## corundum alumina, diffusion of Al-site Mg via Al vacancies, q = -4
RPA+ on r2SCAN's orbitals results
remark: 1 of the search's elastic bands or relaxations gave no result, which could hide a lower path; The guest and the vacancy have formal charges of one sign, so they may repel, and be kept together only by the definition; this method missed its lab check
(0 0 1) in-plane migration barrier: 2.62 eV

## BAs (F-43m), Si migration by the interstitial mechanism, zinc-blende, charge +2
r²SCAN results
remark: In r2SCAN a form with the displaced host atom further from the guest, or the host further rearranged, lies up to 0.8 eV below the lowest compact form
3D migration barrier: 1.64 eV

## SiC (F-43m), V migration by the interstitial mechanism, 3C, charge 0, unpaired electrons: 5
HSE results
remark: In r2SCAN, at the highest saddle, a mostly filled level lies 0.13 eV above the host's conduction edge, so with that method's gap the defect may not hold this charge there; If the spin changes on the way, to 3 unpaired electrons, the barrier in r2SCAN could be as low as 2.88 eV; If the spin changes on the way, to 3 unpaired electrons, the barrier in HSE06 could be as low as 2.90 eV; If the spin changes on the way, to 1 unpaired electrons, the barrier in r2SCAN in the smaller cell could be as low as 3.09 eV
3D migration barrier: 3.50 eV

## rutile germanium dioxide (P4_2/mnm, #136), diffusion of O-site Cl via O vacancies, q = +1
r²SCAN results
3D migration barrier: 4.49 eV
energy at the top of the highest solute-atom jump: 3.13 eV

## polar orthorhombic hafnium oxide, migration of the B interstitial, q = -1
RPA+ on r2SCAN's orbitals results
remark: this method missed its lab check
E_m along [1 0 0]: 1.19 eV

## Ba4HfO6 (R-3c, #167), O vacancy migration, ion charge: -2, path: the easiest
r2SCAN on a learned potential's paths results
barrier height for migration: 0.42 eV

## Cu2(PO4)F (C2/c, #15), F vacancy migration, ion charge: -1, path: the easiest
HSE06 on a learned potential's paths results
barrier height for migration: 0.04 eV

## bixbyite indium oxide (Ia-3, #206), migration of the Ru interstitial, q = +4, unpaired electrons: 2
r²SCAN results
remark: The lowest form's or the saddle's largest moves, in the smaller cell and then in HSE06, add up to over 0.8 Å, so HSE06's value is less sure
3D migration barrier: 1.75 eV